DFT results

Task: estimate the HSE06 result for TaRhPt [P63/mmc].
Answer: lowest optical-branch frequency at the BZ center (negative for an imaginary mode) 76.71 cm⁻¹

Task: estimate the PET-OMat-S (machine-learned potential) result for TaPdCu4 [F-43m].
Answer: lowest optical-branch frequency at the BZ center (negative for an imaginary mode) 88.93 cm⁻¹

Task: estimate the r2SCAN+D3(BJ)-ATM result for Th2NAsO [P3m1] ((0001) plane strained biaxially by +1.5%).
Answer: lowest optical-branch frequency at the BZ center (negative for an imaginary mode) 90.07 cm⁻¹, relative permittivity εr (electronic contribution, averaged over directions) 8.513 and long-wavelength index of refraction (isotropic average) 2.918

Task: estimate the PBEsol result for NiWS4 [P2/c].
Answer: lowest optical-branch frequency at the BZ center (negative for an imaginary mode) 27.88 cm⁻¹

Q: What does PBEsol give for Y2Sc2Se3S [Pm] (-3% biaxial strain in the (001) plane, other dimensions held)?
A: The lowest optical-branch frequency at the BZ center (negative for an imaginary mode) is 98.45 cm⁻¹.

Task: estimate the PBEsol result for Ni2AgCuIn2 [P3m1] ((11-20) plane strained biaxially by -1%).
Answer: lowest optical-branch frequency at the BZ center (negative for an imaginary mode) 76.93 cm⁻¹

Task: estimate the PET-OMAD-S (machine-learned potential) result for Pt2Mo-type MoNi2 [Immm] ((001) plane strained biaxially by -3%).
Answer: lowest optical-branch frequency at the BZ center (negative for an imaginary mode) 187.9 cm⁻¹

Q: What does PBEsol give for CsRbThSnS4 [P2/m]?
A: The lowest optical-branch frequency at the BZ center (negative for an imaginary mode) is 38.40 cm⁻¹, the relative permittivity εr (electronic contribution, averaged over directions) is 6.068 and the long-wavelength index of refraction (isotropic average) is 2.463.

Q: What does Stillinger-Weber (force field) give for Zn4HgTe5 [R3m]?
A: The lowest optical-branch frequency at the BZ center (negative for an imaginary mode) is 27.18 cm⁻¹.

Task: estimate the PBEsol result for RbLaF4 [P4/mmm].
Answer: lowest optical-branch frequency at the BZ center (negative for an imaginary mode) 85.52 cm⁻¹, Tr(κL)/3 at 300 K 3.573 W/(m K), phonon thermal conductivity perpendicular to the c-axis at 300 K 4.216 W/(m K), κL along the c axis at 300 K 2.288 W/(m K), average κL at 300 K (isotopically pure) 3.578 W/(m K) and relative permittivity εr (electronic contribution, averaged over directions) 2.377

Task: estimate the rev-vdW-DF2 result for AlSI [C2/m].
Answer: lowest optical-branch frequency at the BZ center (negative for an imaginary mode) 30.74 cm⁻¹, Tr(κL)/3 at 300 K 2.916 W/(m K) and average κL at 300 K (isotopically pure) 2.924 W/(m K)

Task: estimate the r2SCAN result for YCr2SiP [I4mm] (remark: not the ground state).
Answer: lowest optical-branch frequency at the BZ center (negative for an imaginary mode) 155.4 cm⁻¹